Mg2V2O7 [P-1], +1.6% uniaxial strain along [100] by HLE17 -> calculated smallest direct gap 2.686 eV
wurtzite AlN [P63mc], -2.4% biaxial strain in the (10-10) plane by TASK -> calculated smallest direct gap 6.043 eV [experimental value: unstrained AlN (2H, P63mc): band gap = 6.2 eV (direct)]
CGeSi₆ [Cm, monoclinic] by HISS (remark: doubtful) -> calculated smallest direct gap 0.762 eV
BeHg₂Se₂Te [Imm2, orthorhombic] by CAM-B3LYP -> calculated smallest direct gap 3.172 eV
Li4AgNI2 [Immm] by DD-r2SCANH -> calculated smallest direct gap 3.537 eV
Ir2SbAsSe2 [P21], -2.25% uniaxial strain along [001], other dimensions held by rMGGAC -> calculated smallest direct gap 1.992 eV
luzonite-type Ga₃AlAs₄ by DFT (PBEsol) -> calculated smallest direct gap 0.742 eV [experimental value: Ga0.75Al0.25As (alloy, F-43m): band gap = 1.81 eV (film, 300 K, direct, reflectivity)]
KGeO₆I [P312, trigonal], +1.2% uniaxial deformation along [11̄00] by HSE06 hybrid DFT -> calculated smallest direct gap 4.808 eV, energy relative to the unstrained cell 1.068 meV/atom, uniaxial stress, positive in tension 1.945 GPa
NaAgCl₆ [R3̄, rhombohedral] by HSE06 hybrid DFT -> calculated smallest direct gap 1.226 eV
Li₂MgI₄ [Cmmm, orthorhombic], at the lattice parameters of Li₂CdI₄ by HSE06 hybrid DFT -> calculated smallest direct gap 4.490 eV
beta-PtO2 [Pnnm], -1.5% uniaxial strain along [001] by DD-r2SCANH -> calculated smallest direct gap 1.497 eV
AlBNP [P3m1, trigonal] by M06-2X -> calculated smallest direct gap 4.565 eV
GaAlS₂Se [Cm, monoclinic], biaxially strained by +1% in the (100) plane, cell otherwise fixed by DFT (PBEsol) -> calculated smallest direct gap 1.878 eV
Sn₄ZnPbS₂Te₄ [Cm, monoclinic] by HSE06 hybrid DFT -> calculated smallest direct gap 0.980 eV
beta-tellurium trioxide, under biaxial strain of -1.2% in the (0001) plane by MN12-SX -> calculated smallest direct gap 3.309 eV
Cs2SiF6 [Fm-3m] by HSE06 hybrid DFT -> calculated smallest direct gap 9.152 eV
PCl3 [P63], at 0.5 GPa by N12-SX -> calculated smallest direct gap 5.293 eV
Y₂HfO₅ [Cmcm, orthorhombic] by r2SCAN meta-GGA -> calculated smallest direct gap 4.891 eV
Mg₃N₂ (magnesium nitride) [R3̄c, rhombohedral], +1% uniaxial deformation along [0001] by LDA (VWN) -> calculated smallest direct gap 1.351 eV [experimental value: unstrained Mg3N2 (anti-bixbyite, Ia-3): band gap = 2.8 eV]
CaZn₂SeO₆ [R3, rhombohedral] by DD-r2SCANH -> calculated smallest direct gap 4.822 eV
B1 gallium(III) nitride, under biaxial strain of +4.5% in the (110) plane by HSE06 hybrid DFT -> calculated smallest direct gap 2.852 eV, energy relative to the unstrained cell 63.03 meV/atom, mean in-plane stress, positive in tension 22.38 GPa [experimental value: unstrained GaN (2H, P63mc): band gap = 3.39 eV (300 K)]
Be₂CdZn₂S₅ [R3m, rhombohedral], 8 GPa by HSE06 hybrid DFT -> calculated smallest direct gap 3.366 eV
AlInN₂ [Pmc2₁, orthorhombic] by DFT (PBEsol) -> calculated smallest direct gap 1.321 eV [experimental value: Al0.5In0.5N (alloy, wurtzite, P63mc): optical gap = 2.56 eV (film, sputtered on sapphire, degenerate n-type 10^20-10^21 cm-3, Burstein-Moss shifted)]
Ge₂SSe₃ [Cm, monoclinic], under biaxial strain of -3.6% in the (001) plane by DFT (PBEsol) -> calculated smallest direct gap 0.970 eV
RbNa2P [Pmmn], on the lattice of CsNa2P by PBEsol+D3(BJ) -> calculated smallest direct gap 0.241 eV
Zn2HfSiO6 [R3] by HSE06 hybrid DFT -> calculated smallest direct gap 5.378 eV
BeZnS₂ [R3m, rhombohedral], under biaxial strain of +1.6% in the (0001) plane by HSE06 hybrid DFT -> calculated smallest direct gap 4.453 eV
LaInTe₂ [R3m, rhombohedral], -2% uniaxial deformation along [112̄0] by vdW-DF -> calculated smallest direct gap 1.751 eV
KTlO₂ [P3̄m1, trigonal] by MGGAC -> calculated smallest direct gap 1.744 eV
B₇N₅As₂ [I4̄m2, tetragonal] by TASK -> calculated smallest direct gap 0.825 eV
KTaF₆ (potassium hexafluorotantalate) [Fm3̄m, cubic] by MS2 -> calculated smallest direct gap 6.852 eV
BaO (barium monoxide) [P6₃/mmc, hexagonal] by DD-RSH-CAM -> calculated smallest direct gap 4.962 eV [experimental value: BaO (NaCl type, Fm-3m): smallest direct gap = 3.98 eV (single crystal, 2 K, direct gap at X point)]